Simulation summary

crystal	theory	shortest bond from adsorbate N to surface Ru [Å]	N-N bond length within the adsorbate [Å]	N-H bond length within the adsorbate [Å]
NHN adsorbate on Ru(10-11)	rev-vdW-DF2	1.97	1.39	1.03